Calculated properties

Within MACE-MPA-0 (machine-learned potential), Ni3RuSi8 (Cmmm) (+1% biaxial strain in the (001) plane, other dimensions held) is found to have an energy relative to the unstrained structure of 2.868 meV per atom and an average in-plane stress (tensile positive) of 3.222 GPa.
ordered Ge0.8Si0.2 (Imma) (-0.75% biaxial strain in the (010) plane) was studied in PET-MAD-S 1.6 (machine-learned potential), where its energy relative to the unstrained structure equals 1.178 meV per atom and its average in-plane stress (tensile positive) equals -1.102 GPa.
Within SevenNet-0 (machine-learned potential), Pt3NiGe2Si2 (Pm) (+4.5% shear strain between [010] and [100]) is found to have an energy relative to the unstrained structure of 2.856 meV per atom and a stress in shear of 1.322 GPa.
zinc-blende BN (+1.2% uniaxial strain along [110]) was studied in MACE-MPA-0+D3(BJ) (machine-learned potential), where its energy relative to the unstrained structure equals 1.869 meV per atom and its longitudinal stress in uniaxial tension (+) or compression (−) equals 8.548 GPa.
AgCaZn (C2/m) (-0.75% biaxial strain in the (001) plane) was studied in PET-OMAD-S (machine-learned potential), where its energy relative to the unstrained structure equals 0.635 meV per atom and its average in-plane stress (tensile positive) equals -0.646 GPa.
Mo4S5Se3 (Pm) (-2.4% biaxial strain in the (001) plane, other dimensions held) was studied in GFN1-xTB (tight binding) (remark: doubtful: it relaxed to a cell whose proportions differ from the given one's by over 8%), where its energy relative to the unstrained structure equals 12.31 meV per atom and its average in-plane stress (tensile positive) equals -4.593 GPa.
Within DFT (PBE), zinc-blende GaP (-3% biaxial strain in the (001) plane) is found to have an energy relative to the unstrained structure of 17.18 meV per atom and an average in-plane stress (tensile positive) of -4.460 GPa.
paraelectric LiNbO3 (+3% biaxial strain in the (0001) plane, other dimensions held) was studied in PET-OMat-S (machine-learned potential), where its energy relative to the unstrained structure equals 17.96 meV per atom and its average in-plane stress (tensile positive) equals 7.989 GPa.
Within PET-OMat-S (machine-learned potential), Ge2IrNi (Pmn2_1) (-0.5% biaxial strain in the (001) plane) is found to have an energy relative to the unstrained structure of 0.560 meV per atom and an average in-plane stress (tensile positive) of -1.185 GPa.
Within DFT (PBEsol), ordered Sn0.625Si0.375 (Cm) (+0.75% shear strain between [010] and [001]) is found to have an energy relative to the unstrained structure of 0.148 meV per atom and a stress in shear of 0.225 GPa.
BIn2Sb3 (P-3m1) (+1% biaxial strain in the (11-20) plane) was studied in DFT (r2SCAN) (remark: doubtful), where its energy relative to the unstrained structure equals 1.309 meV per atom.
trigonal Te (P3221) (+1% uniaxial strain along [1-100], other dimensions held) was studied in SevenNet-0+D3(BJ) (machine-learned potential) (remark: doubtful: this method may have relaxed the cell to another structure than the given one), where its energy relative to the unstrained structure equals 0.557 meV per atom and its longitudinal stress in uniaxial tension (+) or compression (−) equals 0.554 GPa.